Calculated properties

Calculations on CuMnOSe (P21/m) with r2SCAN+rVV10 (remark: the magnetic order is undecided) yield a magnetic moment of 0.5 μ_B/atom.